First-principles data

[r2SCAN+rVV10] V3PdSb3 [P3, trigonal]: magnetic moment = 0.00 μB per atom
[DFT (r2SCAN)] Mg3RuO5 [Pmmm] (remark: the magnetic order is undecided): magnetic moment = 0.22 μB per atom